First-principles data

* Ba4As2O [I4mm], (100) surface, 12.6 Å film: r2SCAN ionization energy 2.21 eV
* monoclinic YHOSe(010) surface [P2<sub>1</sub>/m, No. 11], 5.9 Å film: PBEsol ionization energy 4.87 eV